DFT results

crystal  case  method  remark  result
amorphous In-Zn oxide (In:Zn = 1:3)  Zn atom (bonded to 4 O; 3.41 Å from the defect) at an O vacancy holding two H (charge 0; as two H on metals; the missing O was bonded to 1 In and 3 Zn; nearest metals In at 2.0 Å, Zn at 2.1 Å, Zn at 2.1 Å, Zn at 2.3 Å and In at 3.3 Å)  r²SCAN  such values missed their lab check; a learned potential made the glass  C_Q (e²qQ/h) of ⁶⁷Zn 9.7 MHz; quadrupole asymmetry parameter η 0.82
amorphous Ga-Zn mixed oxide with a molar Ga-to-Zn ratio of 1:5  Zn atom (bonded to 4 O; 3.25 Å from the defect) at an O vacancy holding one H (charge +1; as H on metal; the missing O was bonded to 1 Ga and 2 Zn; nearest metals Ga at 1.8 Å, Zn at 1.9 Å, Zn at 2.4 Å, Zn at 3.3 Å and Zn at 3.6 Å)  r²SCAN  such values missed their lab check; a learned potential made the glass; the sign means little, as η is near 1  C_Q (e²qQ/h) of ⁶⁷Zn -25.7 MHz; quadrupole asymmetry parameter η 0.95
amorphous In-Zn mixed oxide with a molar In-to-Zn ratio of 1:5  Zn atom (neighbours O at 1.92, 1.94 and 1.95 Å; H at 1.71 Å; nearest metal Zn at 2.92 Å; 1.71 Å from the defect) at interstitial H (charge -1; as H on metal; nearest metals Zn at 1.7 Å, Zn at 1.7 Å, Zn at 1.7 Å, Zn at 3.3 Å and Zn at 3.4 Å)  r²SCAN  such values missed their lab check; a learned potential made the glass; usually not the lowest form at this charge; the sign means little, as η is near 1  C_Q (e²qQ/h) of ⁶⁷Zn 21.1 MHz; quadrupole asymmetry parameter η 0.90
amorphous Ga-Zn mixed oxide with a molar Ga-to-Zn ratio of 1:1  Zn atom (bonded to 5 O; 2.65 Å from the defect) at an O vacancy with one H 2.2 Å away (charge -1; as H on metal; the missing O was bonded to 1 Ga and 3 Zn; the metals nearest to the vacant site are Ga at 1.5 Å, Zn at 1.7 Å, Zn at 1.8 Å, Zn at 2.0 Å and Ga at 3.3 Å)  LAK on r2SCAN geometries  such values missed their lab check; a learned potential made the glass; metals trap two of the electrons  C_Q (e²qQ/h) of ⁶⁷Zn 15.2 MHz
amorphous In-Ga-Zn oxide (In:Ga:Zn = 2:1:3)  Zn atom (bonded to 4 O at 1.90 to 2.10 Å), defect-free, quenched sample 3  r2SCAN with semicore states  such values missed their lab check; a learned potential made the glass  C_Q (e²qQ/h) of ⁶⁷Zn 31.8 MHz
amorphous InGaZnO4  Zn atom (bonded to 5 O; 3.96 Å from the defect) at an O vacancy holding one H (charge -1; as H on metal; the missing O was bonded to 1 In and 2 Ga; nearest metals Ga at 1.7 Å, Ga at 1.8 Å, In at 2.4 Å, Zn at 2.8 Å and Zn at 3.2 Å)  HSE06 on r2SCAN geometries  such values missed their lab check; a learned potential made the glass; metals trap two of the electrons, and in HSE06 such forms are almost never as stable as charge +1  C_Q (e²qQ/h) of ⁶⁷Zn -20.3 MHz
amorphous Ga-Zn mixed oxide with a molar Ga-to-Zn ratio of 2:1  Zn atom (bonded to 4 O; 2.39 Å from the defect) at an O vacancy holding one H (charge -1; as H on metal; the missing O was bonded to 2 Ga and 2 Zn; nearest metals Ga at 1.6 Å, Ga at 2.1 Å, Zn at 2.4 Å, Zn at 3.3 Å and Zn at 3.4 Å)  r²SCAN  such values missed their lab check; a learned potential made the glass; metals trap two of the electrons; includes a lasting rearrangement of the glass  C_Q (e²qQ/h) of ⁶⁷Zn -23.2 MHz; quadrupole asymmetry parameter η 0.64
amorphous In-Zn oxide (In:Zn = 2:1)  Zn atom (bonded to 4 O; 2.69 Å from the defect) at interstitial H (charge -1; as a hydroxyl; nearest metals Zn at 2.5 Å, In at 2.6 Å, In at 2.6 Å, Zn at 2.7 Å and In at 2.9 Å)  LAK on r2SCAN geometries  such values missed their lab check; a learned potential made the glass; it may ionize in a larger cell; metals trap two of the electrons, and in HSE06 such forms are almost never as stable as charge +1; includes a lasting rearrangement of the glass  C_Q (e²qQ/h) of ⁶⁷Zn 23.0 MHz
amorphous In-Zn mixed oxide with a molar In-to-Zn ratio of 1:2  Zn atom (bonded to 4 O; 2.42 Å from the defect) at interstitial H (charge -1; as a hydroxyl; nearest metals Zn at 2.4 Å, Zn at 2.4 Å, Zn at 2.4 Å, Zn at 2.4 Å and In at 2.5 Å)  LAK on r2SCAN geometries  such values missed their lab check; a learned potential made the glass; it may ionize in a larger cell; metals trap two of the electrons, and in HSE06 such forms are almost never as stable as charge +1  C_Q (e²qQ/h) of ⁶⁷Zn 19.2 MHz
amorphous In-Ga-Zn oxide (In:Ga:Zn = 1:1:2)  Zn atom (bonded to 4 O at 1.90 to 2.07 Å), defect-free, quenched sample 8  r2SCAN with semicore states  such values missed their lab check; a learned potential made the glass  C_Q (e²qQ/h) of ⁶⁷Zn 25.2 MHz
amorphous 5:1:3 indium-gallium-zinc oxide  Zn atom (bonded to 4 O; 3.93 Å from the defect) at an O vacancy holding one H (charge -1; as H on metal; the missing O was bonded to 2 In and 2 Zn; nearest metals In at 1.6 Å, In at 2.0 Å, Zn at 2.1 Å, Zn at 3.2 Å and Zn at 3.5 Å)  r²SCAN  such values missed their lab check; a learned potential made the glass; metals trap two of the electrons, and in HSE06 such forms are almost never as stable as charge +1  C_Q (e²qQ/h) of ⁶⁷Zn 27.5 MHz; quadrupole asymmetry parameter η 0.80
amorphous 1:3:6 indium-gallium-zinc oxide  Zn atom (bonded to 4 O at 1.91 to 2.01 Å), quenched structure 8, no defects  LAK on r2SCAN geometries  such values missed their lab check; a learned potential made the glass; the sign means little, as η is near 1  C_Q (e²qQ/h) of ⁶⁷Zn -21.5 MHz
amorphous 1:2:1 indium-gallium-zinc oxide  Zn atom (bonded to 4 O; 2.84 Å from the defect) at interstitial H (charge +1; as a hydroxyl; nearest metals Zn at 2.4 Å, Ga at 2.5 Å, In at 2.7 Å, Zn at 2.8 Å and Zn at 2.9 Å)  LAK on r2SCAN geometries  such values missed their lab check; a learned potential made the glass  C_Q (e²qQ/h) of ⁶⁷Zn -23.4 MHz
amorphous 1:1:4 indium-gallium-zinc oxide  Zn atom (bonded to 4 O at 1.91 to 2.06 Å), quenched structure 5, no defects  LAK on r2SCAN geometries  such values missed their lab check; a learned potential made the glass  C_Q (e²qQ/h) of ⁶⁷Zn -21.9 MHz
amorphous In-Zn mixed oxide with a molar In-to-Zn ratio of 1:1  Zn atom (bonded to 4 O at 1.92 to 2.06 Å), quenched structure 7, no defects  r2SCAN with semicore states  such values missed their lab check; a learned potential made the glass  C_Q (e²qQ/h) of ⁶⁷Zn 21.8 MHz
amorphous Ga-Zn mixed oxide with a molar Ga-to-Zn ratio of 1:2  Zn atom (bonded to 4 O; 3.13 Å from the defect) at an O vacancy holding two H (charge +2; as one H on metal and a hydroxyl; the missing O was bonded to 1 Ga and 3 Zn; nearest metals Zn at 1.7 Å, Zn at 2.0 Å, Zn at 2.9 Å, Ga at 3.0 Å and Zn at 3.1 Å)  r²SCAN  such values missed their lab check; a learned potential made the glass; includes a lasting rearrangement of the glass  C_Q (e²qQ/h) of ⁶⁷Zn -35.7 MHz; quadrupole asymmetry parameter η 0.83
amorphous In-Ga-Zn oxide (In:Ga:Zn = 1:4:1)  Zn atom (bonded to 4 O at 1.90 to 2.16 Å), defect-free, quenched sample 8  LAK on r2SCAN geometries  such values missed their lab check; a learned potential made the glass  C_Q (e²qQ/h) of ⁶⁷Zn -27.6 MHz
amorphous 3:1:2 indium-gallium-zinc oxide  Zn atom (bonded to 5 O and 1 H; to 5 O without the defect; 1.81 Å from the defect) at an O vacancy with one H 2.3 Å away (charge -1; as H on metal; the missing O was bonded to 3 In and 1 Ga; the metals nearest to the vacant site are Ga at 1.8 Å, In at 2.1 Å, In at 2.3 Å, In at 2.7 Å and Zn at 3.0 Å)  HSE06 on r2SCAN geometries  such values missed their lab check; a learned potential made the glass; the structure isn't a minimum in HSE06; it may ionize in a larger cell; metals trap two of the electrons, and in HSE06 such forms are almost never as stable as charge +1  C_Q (e²qQ/h) of ⁶⁷Zn -16.3 MHz
amorphous 2:1:2 indium-gallium-zinc oxide  Zn atom (bonded to 4 O; to 5 O without the defect; 3.62 Å from the defect) at an O vacancy (charge +2; the missing O was bonded to 2 In and 1 Zn; nearest metals In at 1.7 Å, In at 2.4 Å, Zn at 2.8 Å, Ga at 3.1 Å and Zn at 3.5 Å)  LAK on r2SCAN geometries  such values missed their lab check; a learned potential made the glass  C_Q (e²qQ/h) of ⁶⁷Zn -21.7 MHz
amorphous Ga-Zn mixed oxide with a molar Ga-to-Zn ratio of 5:1  Zn atom (bonded to 4 O; 3.44 Å from the defect) at interstitial H (charge -1; as a hydroxyl; nearest metals Ga at 2.4 Å, Ga at 2.5 Å, Ga at 2.5 Å, Ga at 2.7 Å and Ga at 2.9 Å)  r²SCAN  such values missed their lab check; a learned potential made the glass; metals trap two of the electrons; includes a lasting rearrangement of the glass  C_Q (e²qQ/h) of ⁶⁷Zn 17.3 MHz; quadrupole asymmetry parameter η 0.77
amorphous 3:1:1 indium-gallium-zinc oxide  Zn atom (bonded to 4 O; 1.96 Å from the defect) at an O vacancy with one H 3.9 Å away (charge +1; as H on metal; the missing O was bonded to 1 In and 3 Zn; the metals nearest to the vacant site are Zn at 2.0 Å, Zn at 2.1 Å, Zn at 2.4 Å, In at 2.5 Å and In at 3.0 Å)  LAK on r2SCAN geometries  such values missed their lab check; a learned potential made the glass  C_Q (e²qQ/h) of ⁶⁷Zn 28.0 MHz
amorphous In-Ga-Zn oxide (In:Ga:Zn = 5:1:6)  Zn atom (bonded to 4 O; 3.59 Å from the defect) at an O vacancy with one H 3.7 Å away (charge -1; as H on metal; the missing O was bonded to 2 In and 2 Zn; the metals nearest to the vacant site are Zn at 1.8 Å, In at 2.0 Å, Zn at 2.3 Å, In at 2.7 Å and In at 3.4 Å)  LAK on r2SCAN geometries  such values missed their lab check; a learned potential made the glass; it may ionize in a larger cell; metals trap two of the electrons, and in HSE06 such forms are almost never as stable as charge +1  C_Q (e²qQ/h) of ⁶⁷Zn -12.1 MHz